First-principles data

r2SCAN gives monoclinic intermetallic Ir3AgCu4 [#8] (+1% biaxial strain in (001), no Poisson relaxation) a density of states within about 0.2 eV of the Fermi energy of 1.031 states/eV per atom, a strain energy of 3.829 meV atom⁻¹ and a ⟨σ_∥⟩ (tension positive) of 4.354 GPa.
HSE06+D3 gives C5N4 [R3c] (+2.25% shear strain between [1-100] and [11-20]) (remark: doubtful) an electron band mass of 2.48 m_e.
PBEsol predicts that AgAu3Ge [C2/c] has a V/N of 17.1 Å^3/atom.
MACE-MPA-0 (machine-learned potential) predicts that rhombohedral intermetallic Mg2ScPd9 [#166] (remark: without LO-TO splitting) has a maximum zone-center phonon frequency (no LO-TO splitting) of 290 cm-1.
r2SCAN gives V2MoGe [Ama2] a calculated density of 8.100 g/cm3, an average nearest-neighbor distance ⟨d_NN⟩ of 2.460 angstrom, an a of 4.781 angstrom, a b of 6.802 angstrom, a c lattice constant of 6.821 angstrom and a ⟨d_NN⟩ (Ge site, 12-fold coordination) of 2.686 angstrom.
mBEEF predicts that ZrO2 [Pca21] (+1.5% shear strain between [010] and [100]) has a hole conductivity effective mass (directional harmonic mean) of 2.024 m_e.
PBEsol predicts that monoclinic niobium cobalt tin antimonide (Nb8Co4SnSb3) [#8] has a calculated density of 8.858 g/cm3, an average nearest-neighbor distance ⟨d_NN⟩ of 2.530 angstrom, an a of 10.77 angstrom, a b of 7.367 angstrom, a c lattice constant of 7.685 angstrom and an angle β between the conventional lattice vectors a and c of 115.9 degrees.
rigid-ion Morse (force field) predicts that BaSr2Mg3O6 [C2] has a V/N of 16.2 Å^3/atom.
r2SCAN predicts that trigonal indium gallium aluminum arsenide (InGa2Al3As6) [#156] (at the lattice parameters of InGa2Al3P6) has a bulk modulus of 112 GPa.
rVV10 gives Si2H4O2SSe [Pc] a hole conductivity effective mass (directional harmonic mean) of 4.477 m_e.
WC predicts that cubic xenon [#229] (remark: doubtful) has a hole conductivity effective mass (directional harmonic mean) of 2.127 m_e.
r2SCAN gives tetragonal Ti2Fe2Rh2InAl [#115] a formation energy from the elements of -0.53 eV atom⁻¹.